Computed values

- Mo0.25W0.75Se2/PtSeS van der Waals heterostructure: r2SCAN+rVV10 with HSE06 band edges electron barrier from the lower sheet into the upper 0.905 eV
- BN/PbI2 van der Waals heterostructure: r2SCAN+rVV10 with HSE06 band edges electron barrier from the lower sheet into the upper 3.20 eV
- GaS on InSe: r2SCAN+rVV10 with HSE06 band edges electron barrier from the lower sheet into the upper 0.527 eV
- MoTe2 on Mo0.25W0.75Se2: r2SCAN+rVV10 with HSE06 band edges electron barrier from the lower sheet into the upper -0.128 eV
- BiI3 on InSe: r2SCAN+rVV10 with HSE06 band edges electron barrier from the lower sheet into the upper -0.544 eV
- MoTe2/Mo0.5W0.5Se2 van der Waals heterostructure: r2SCAN+rVV10 with HSE06 band edges electron barrier from the lower sheet into the upper -0.0526 eV
- ZrSeS/WSSe van der Waals heterostructure: r2SCAN+rVV10 with HSE06 band edges electron barrier from the lower sheet into the upper -1.51 eV
- WSTe/MoSTe van der Waals heterostructure: r2SCAN+rVV10 with HSE06 band edges electron barrier from the lower sheet into the upper 0.275 eV
- WS2/BiClTe van der Waals heterostructure: r2SCAN+rVV10 with HSE06 band edges electron barrier from the lower sheet into the upper 0.631 eV
- PtSe2/GaS van der Waals heterostructure: r2SCAN+rVV10 with HSE06 band edges electron barrier from the lower sheet into the upper -0.565 eV
- In2Se3-tet/ZrNI van der Waals heterostructure: r2SCAN+rVV10 with HSE06 band edges electron barrier from the lower sheet into the upper 0.241 eV
- PbI2 on GeH: r2SCAN+rVV10 with HSE06 band edges electron barrier from the lower sheet into the upper -1.08 eV